Computed values

[r²SCAN] Sr3Ni2Cu4P6 (space group Immm): optical dielectric constant (real part, 633 nm) = -2.0, Im(ε) at 633 nm = 7.3
[r²SCAN] Pd8SbAs2 (space group C2/m): optical dielectric constant (real part, 633 nm) = -2.5, Im(ε) at 633 nm = 17
[r²SCAN] L12 Pt3Pb (space group Pm-3m): optical dielectric constant (real part, 633 nm) = 35, Im(ε) at 633 nm = 34
[r²SCAN] Sc5Ni2Pt (space group I4/mcm): optical dielectric constant (real part, 633 nm) = -1.9, Im(ε) at 633 nm = 16
[r²SCAN] MoCrIr2 (space group P4/mmm): optical dielectric constant (real part, 633 nm) = 1.6, Im(ε) at 633 nm = 37
[r²SCAN] Sc3GaAl2 (space group P4/mmm): optical dielectric constant (real part, 633 nm) = -1.7, Im(ε) at 633 nm = 30
[r²SCAN] Y3Pd4Zn7 (space group C2/m): optical dielectric constant (real part, 633 nm) = -12, Im(ε) at 633 nm = 16
[r²SCAN] Sc2MgHfAs4 (space group P2/m): optical dielectric constant (real part, 633 nm) = 11, Im(ε) at 633 nm = 16
[r²SCAN] NbMnAl2 (space group P4/mmm): optical dielectric constant (real part, 633 nm) = -0.65, Im(ε) at 633 nm = 21
[r²SCAN] SmIrIn (space group P-62m): optical dielectric constant (real part, 633 nm) = 0.92, Im(ε) at 633 nm = 15
[r²SCAN] Li4Nd3Ge4 (space group Immm): optical dielectric constant (real part, 633 nm) = 6.3, Im(ε) at 633 nm = 16
[r²SCAN] Dy3Pt2Ga9 (space group Immm): optical dielectric constant (real part, 633 nm) = 3.8, Im(ε) at 633 nm = 24